Calculated properties

G0W0@r2SCAN (with r2SCAN's spin-orbit coupling added) predicts that Li2BaSnSe4 (I-42m) has a theoretical least direct gap by G0W0 with spin-orbit coupling of 3.28 eV and a theoretical excess of the least direct gap over the band gap by G0W0 with spin-orbit coupling of 0.00 eV.